Experimentally, Mg2Ge (Fm-3m) has a band gap of 0.54 eV (antifluorite, 298 K, indirect). GLLB-SC gives antifluorite Mg2Ge [Fm-3m] a calculated bandgap energy of 0.51 eV.
LDA predicts that orthorhombic NbZrHf2O8 [Amm2] has a calculated bandgap energy of 0.00 eV.
optB88-vdW predicts that B3Al2Sb5 [I-4m2] (-0.5% biaxial strain in the (001) plane) has a calculated bandgap energy of 0.25 eV.
HSEsol gives rhombohedral TiBi2MgO6 [R-3] a calculated bandgap energy of 3.74 eV.
HSE06@PBE predicts that MgZnGe2O4 [Pm] (Pm order with 58% unlike pairs) has a calculated bandgap energy of 1.92 eV.
PBEsol predicts that cubic CrZr3N4 [Pm-3m] (constrained to the HfZr3N4 lattice) has a calculated bandgap energy of 0.00 eV.
HSE06@PBE predicts that tetragonal Ga4NPAs2 [I-4] ((001) biaxial strain, ε = -1%) has a calculated bandgap energy of 1.30 eV.
WC gives a two-dimensional structure of SnGaSbS4 a calculated bandgap energy of 0.49 eV.
PBE predicts that monoclinic Al5Cu3 [Pm] ([100] axis strained uniaxially by +2%) has a calculated bandgap energy of 0.00 eV.
GLLB-SC gives AgGaSeTe [Cc] a calculated bandgap energy of 0.88 eV.
HSE06@PBE predicts that monoclinic I2O5 (iodine(V) oxide) [P21/c] ((010) biaxial strain, ε = +1.5%) has a calculated bandgap energy of 4.05 eV.
PBE gives HfZr2GeSe8 [R3m] (at 4 GPa) a calculated bandgap energy of 0.00 eV.